DFT results

crystal  case  method  remark  result
tetragonal (P4mm) BaTiO$_3$(001) sandwiched between NiO$_2$-terminated LaNiO$_3$(001) electrodes under short-circuit conditions  BaO-terminated film of 17 cation planes, cubic perovskite LaNiO$_3$ electrodes coherently strained to the film, sharp interfaces, monodomain  r²SCAN+rVV10  the same calculation in HSE06 missed its lab check; sensitive to spin; a band edge is near the Fermi level in r2SCAN+rVV10, so carriers may spill into the film  electron barrier (interface that the polarization points away from) 2.09 eV; electron barrier (interface that the polarization points toward) 1.33 eV; hole barrier (interface that the polarization points away from) 0.11 eV; hole barrier (interface that the polarization points toward) 0.88 eV
shorted metal-ferroelectric-metal structure of Pca2_1 Hf$_{0.5}$Zr$_{0.5}$O$_2$(001) with Ta-terminated TaC(111) as top and bottom electrodes  8 cation layers, ordered alloy, rock-salt TaC strained to match the film, abrupt interfaces, single domain, polarization referenced to cubic fluorite  TASK on r²SCAN+rVV10 geometries  the same calculation in HSE06 missed its lab check  electron barrier (interface that the polarization points away from) 1.37 eV; electron barrier (interface that the polarization points toward) 1.99 eV; hole barrier (interface that the polarization points away from) 3.99 eV; hole barrier (interface that the polarization points toward) 3.37 eV
capacitor at V = 0 (film: wurtzite Al$_{0.75}$Y$_{0.25}$N (0001), both electrodes: NiSi$_2$ (111) with Si termination)  8 cation planes thick, ordered alloy with zigzag chains of the rarer cation, fluorite-type NiSi2 strained to fit the film, abrupt single-domain model  PBEsol on r²SCAN+rVV10 geometries  the same calculation in HSE06 missed its lab check  electron barrier (interface that the polarization points away from) 1.17 eV; electron barrier (interface that the polarization points toward) 0.85 eV; hole barrier (interface that the polarization points away from) 1.54 eV; hole barrier (interface that the polarization points toward) 1.86 eV
shorted FeCAP made of (001)-oriented Pca21 Hf$_{0.5}$Zr$_{0.5}$O$_2$ and Mo(110) electrodes  film: ordered alloy of 8 cation planes, biaxial strain: +2%, electrodes: bcc Mo strained to the film, interfaces: abrupt, single domain, P reference: cubic fluorite  PBEsol on r²SCAN+rVV10 geometries  the same calculation in HSE06 missed its lab check  electron barrier (interface that the polarization points away from) 1.30 eV; electron barrier (interface that the polarization points toward) 1.22 eV; hole barrier (interface that the polarization points away from) 2.71 eV; hole barrier (interface that the polarization points toward) 2.80 eV
tetragonal (P4mm) BaTiO$_3$(001) sandwiched between SrO-terminated SrMoO$_3$(001) electrodes under short-circuit conditions  TiO$_2$-terminated film of 17 cation planes, cubic perovskite SrMoO$_3$ electrodes coherently strained to the film, sharp interfaces, monodomain  HSE06 band edges on the r²SCAN+rVV10 line-up  this method missed its lab check; carriers spilled into the film in r2SCAN+rVV10, so barriers and fields reflect a pinned band edge, not the interface  electron barrier (interface that the polarization points away from) 0.56 eV; electron barrier (interface that the polarization points toward) 0.08 eV; hole barrier (interface that the polarization points away from) 2.76 eV; hole barrier (interface that the polarization points toward) 3.23 eV
a shorted capacitor of polar (Pca21) HfO2 (001) between Ti-ended TiN(111) electrodes  8 cation planes thick, rock-salt TiN strained to fit the film, abrupt single-domain model, polarization counted from cubic fluorite  PBEsol on r²SCAN+rVV10 geometries  the same calculation in HSE06 missed its lab check  electron barrier (interface that the polarization points away from) 1.02 eV; electron barrier (interface that the polarization points toward) 1.03 eV; hole barrier (interface that the polarization points away from) 3.37 eV; hole barrier (interface that the polarization points toward) 3.37 eV
a shorted capacitor of polar (Pca21) Hf0.5Zr0.5O2 (001) between Pd(111) electrodes  8 cation planes thick, ordered alloy, fcc Pd strained to fit the film, abrupt single-domain model, polarization counted from cubic fluorite  HSE06 band edges on the r²SCAN+rVV10 line-up  this method missed its lab check; the electrode is strained by up to 5.4%  electron barrier (interface that the polarization points away from) 2.89 eV; electron barrier (interface that the polarization points toward) 3.22 eV; hole barrier (interface that the polarization points away from) 2.87 eV; hole barrier (interface that the polarization points toward) 2.55 eV
wurtzite Al$_{0.67}$Sc$_{0.33}$N(0001) film sandwiched between two Mo(110) electrodes under short-circuit boundary conditions  film thickness: 10 cation planes, alloy order: zigzag minority-cation chains, electrodes: bcc Mo strained to the film, interfaces: abrupt, single domain  RPBE on r²SCAN+rVV10 geometries  the same calculation in HSE06 missed its lab check  electron barrier (interface that the polarization points away from) 0.89 eV; electron barrier (interface that the polarization points toward) 1.27 eV; hole barrier (interface that the polarization points away from) 2.10 eV; hole barrier (interface that the polarization points toward) 1.72 eV
wurtzite AlN(0001) film sandwiched between two Al(111) electrodes under short-circuit boundary conditions  monodomain ferroelectric 10 cation layers thick, fcc Al constrained to its in-plane lattice, abrupt interfaces  HSE06 band edges on the r²SCAN+rVV10 line-up  this method missed its lab check; an electrode reconstructed  electron barrier (interface that the polarization points away from) 2.34 eV; electron barrier (interface that the polarization points toward) 2.43 eV; hole barrier (interface that the polarization points away from) 3.33 eV; hole barrier (interface that the polarization points toward) 3.24 eV
capacitor at V = 0 (film: wurtzite GaN (0001), both electrodes: TaN (111) with N termination)  single-domain film of 8 cation layers, sharp interfaces, rocksalt TaN electrodes strained to the film lattice  RPBE on r²SCAN+rVV10 geometries  the same calculation in HSE06 missed its lab check; an electrode reconstructed; in GaN, electron barriers came out too high and hole barriers too low  electron barrier (interface that the polarization points away from) 0.97 eV; electron barrier (interface that the polarization points toward) 0.70 eV; hole barrier (interface that the polarization points away from) 1.05 eV; hole barrier (interface that the polarization points toward) 1.33 eV
a shorted capacitor of tetragonal (P4mm) PbTiO3 (001) between SrO-ended SrRuO3(001) electrodes  13 cation planes thick, ending in TiO2, cubic perovskite SrRuO3 strained to fit the film, abrupt single-domain model, polarity named as it started  spin-polarized r²SCAN+rVV10 on geometries relaxed without spin  the same calculation in HSE06 missed its lab check; the film lost most of its polarization as it relaxed; sensitive to spin  electron barrier (interface that the polarization points away from) 0.86 eV; electron barrier (interface that the polarization points toward) 0.40 eV; hole barrier (interface that the polarization points away from) 1.00 eV; hole barrier (interface that the polarization points toward) 1.46 eV
capacitor at V = 0 (film: wurtzite Al$_{0.67}$Sc$_{0.33}$N (0001), both electrodes: TaC (111) with Ta termination)  8 cation layers thick, ordered alloy with minority cations in zigzag chains, rock-salt TaC strained to match the film, abrupt interfaces, single domain  LDA on r²SCAN+rVV10 geometries  the same calculation in HSE06 missed its lab check; carriers spilled into the film in r2SCAN+rVV10, so barriers and fields reflect a pinned band edge, not the interface  electron barrier (interface that the polarization points away from) 0.64 eV; electron barrier (interface that the polarization points toward) -0.45 eV; hole barrier (interface that the polarization points away from) 1.74 eV; hole barrier (interface that the polarization points toward) 2.83 eV
slab of Pca2_1 Hf$_{0.5}$Zr$_{0.5}$O$_2$(001) in contact on both sides with the (001) surface of short-circuited nickel electrodes  film thickness 8 cation planes, chemically ordered alloy, face-centered cubic nickel strained in-plane to match the film, atomically sharp interfaces, single-domain state, P measured from cubic fluorite  HSE06 band edges on the r²SCAN+rVV10 line-up  this method missed its lab check  electron barrier (interface that the polarization points away from) 2.47 eV; electron barrier (interface that the polarization points toward) 2.64 eV; hole barrier (interface that the polarization points away from) 3.29 eV; hole barrier (interface that the polarization points toward) 3.13 eV
MFM capacitor at 0 V (ferroelectric: tetragonal P4mm BaTiO$_3$ (001), both electrodes: Cr (001))  17 cation planes thick, ending in BaO, bcc Cr strained to fit the film, abrupt single-domain model, polarity named as it started  PBEsol on r²SCAN+rVV10 geometries  the same calculation in HSE06 missed its lab check; the film lost most of its polarization as it relaxed; carriers spilled into the film in r2SCAN+rVV10, so barriers and fields reflect a pinned band edge, not the interface; rough, as the potential in the film isn't linear  electron barrier (interface that the polarization points away from) -0.48 eV; electron barrier (interface that the polarization points toward) -0.49 eV; hole barrier (interface that the polarization points away from) 2.23 eV; hole barrier (interface that the polarization points toward) 2.24 eV
TiN(001)/P4mm-BaTiO$_3$(001)/TiN(001) capacitor under short-circuit boundary conditions  16 cation planes thick, ending in TiO2 below and BaO above, rock-salt TiN strained to fit the film, abrupt single-domain model, polarized toward the top interface  r²SCAN+rVV10  the same calculation in HSE06 missed its lab check; the electrode is strained by up to 6.1%; carriers spilled into the film in r2SCAN+rVV10, so barriers and fields reflect a pinned band edge, not the interface  electron barrier (interface that the polarization points away from) -0.02 eV; electron barrier (interface that the polarization points toward) -0.21 eV; hole barrier (interface that the polarization points away from) 2.24 eV; hole barrier (interface that the polarization points toward) 2.43 eV
a shorted capacitor of wurtzite Al0.75Y0.25N (0001) between Ta-ended TaN(111) electrodes  8 cation planes thick, ordered alloy with zigzag chains of the rarer cation, rock-salt TaN strained to fit the film, abrupt single-domain model  PBEsol with a finer k-mesh on r²SCAN+rVV10 geometries  the same calculation in HSE06 missed its lab check; the electrode is strained by up to 7.8%; an electrode reconstructed  electron barrier (interface that the polarization points away from) 0.73 eV; electron barrier (interface that the polarization points toward) 1.09 eV; hole barrier (interface that the polarization points away from) 2.00 eV; hole barrier (interface that the polarization points toward) 1.64 eV
short-circuited W(110)/Hf$_{0.5}$Zr$_{0.5}$O$_2$(001)/W(110) capacitor with a monoclinic (P21/c) film  8 cation planes thick, ordered alloy, clamped to the polar phase's lattice, twofold axis a along the polar phase's long axis, bcc W strained to fit the film, abrupt single-domain model  PBEsol with a finer k-mesh on r²SCAN+rVV10 geometries  the same calculation in HSE06 missed its lab check  electron barrier (mean of both interfaces) 0.85 eV; hole barrier (mean of both interfaces) 2.92 eV
a shorted capacitor of wurtzite AlN (0001) between SrO-ended SrIrO3(001) electrodes  8 cation planes thick, cubic perovskite SrIrO3 strained to fit the film, abrupt single-domain model  r²SCAN+rVV10  the same calculation in HSE06 missed its lab check; an electrode reconstructed; carriers spilled into the film in r2SCAN+rVV10, so barriers and fields reflect a pinned band edge, not the interface  electron barrier (interface that the polarization points away from) 5.02 eV; electron barrier (interface that the polarization points toward) 1.99 eV; hole barrier (interface that the polarization points away from) -0.19 eV; hole barrier (interface that the polarization points toward) 2.83 eV
a shorted capacitor of tetragonal (P4mm) BaTiO3 (001) between SrO-ended SrRuO3(001) electrodes  17 cation planes thick, ending in TiO2, at -3% biaxial strain, cubic perovskite SrRuO3 strained to fit the film, abrupt single-domain model  RPBE on r²SCAN+rVV10 geometries  the same calculation in HSE06 missed its lab check; sensitive to spin; carriers spilled into the film in r2SCAN+rVV10, so barriers and fields reflect a pinned band edge, not the interface  electron barrier (interface that the polarization points away from) 1.17 eV; electron barrier (interface that the polarization points toward) -0.16 eV; hole barrier (interface that the polarization points away from) 0.79 eV; hole barrier (interface that the polarization points toward) 2.11 eV
t-HfO$_2$(100) (space group P42/nmc) between Si-terminated CoSi$_2$(001) electrodes in short circuit  8 cation planes thick, clamped to the polar phase's lattice, pseudocubic indices, fourfold axis in the plane along the polar phase's long axis, fluorite-type CoSi2 strained to fit the film, abrupt single-domain model  PBEsol on r²SCAN+rVV10 geometries  the same calculation in HSE06 missed its lab check; the electrode is strained by up to 5.6%; the film's middle turned polar  electron barrier (mean of both interfaces) 1.68 eV; hole barrier (mean of both interfaces) 2.66 eV
shorted metal-ferroelectric-metal structure of Pca2_1 Hf$_{0.5}$Zr$_{0.5}$O$_2$(001) with Ti-terminated TiN(111) as top and bottom electrodes  8 cation planes thick, ordered alloy, at -2% biaxial strain, rock-salt TiN strained to fit the film, abrupt single-domain model, polarization counted from cubic fluorite  r²SCAN+rVV10  the same calculation in HSE06 missed its lab check  electron barrier (interface that the polarization points away from) 1.02 eV; electron barrier (interface that the polarization points toward) 0.59 eV; hole barrier (interface that the polarization points away from) 3.61 eV; hole barrier (interface that the polarization points toward) 4.04 eV
short-circuited MoN/wz-GaN/MoN heterostructure (N-terminated electrodes, all layers (0001)-oriented)  film thickness 8 cation planes, NiAs-structured MoN strained in-plane to match the film, atomically sharp interfaces, single-domain state  RPBE on r²SCAN+rVV10 geometries  the same calculation in HSE06 missed its lab check; an electrode reconstructed; carriers spilled into the film in r2SCAN+rVV10, so barriers and fields reflect a pinned band edge, not the interface; in GaN, electron barriers came out too high and hole barriers too low  electron barrier (interface that the polarization points away from) -0.82 eV; electron barrier (interface that the polarization points toward) 1.39 eV; hole barrier (interface that the polarization points away from) 2.78 eV; hole barrier (interface that the polarization points toward) 0.57 eV
MFM capacitor at 0 V (ferroelectric: tetragonal P4mm PbZr$_{0.5}$Ti$_{0.5}$O$_3$ (001), both electrodes: Ag (001))  17 cation planes thick, ending in PbO, ordered alloy, fcc Ag strained to fit the film, single domain  r²SCAN+rVV10  the same calculation in HSE06 missed its lab check; an interface reacted  electron barrier (interface that the polarization points away from) 1.47 eV; electron barrier (interface that the polarization points toward) 1.16 eV; hole barrier (interface that the polarization points away from) 1.33 eV; hole barrier (interface that the polarization points toward) 1.64 eV
wurtzite Al$_{0.67}$Sc$_{0.33}$N(0001) film sandwiched between two Al(111) electrodes under short-circuit boundary conditions  single-domain ordered-alloy slab with 6 cation planes, minority cations forming zigzag chains, fcc aluminum strained to fit the slab, atomically abrupt interfaces  LDA on r²SCAN+rVV10 geometries  the same calculation in HSE06 missed its lab check; the film is so thin that its interfaces distort its middle; an electrode reconstructed  electron barrier (interface that the polarization points away from) 0.64 eV; electron barrier (interface that the polarization points toward) 0.79 eV; hole barrier (interface that the polarization points away from) 2.09 eV; hole barrier (interface that the polarization points toward) 1.94 eV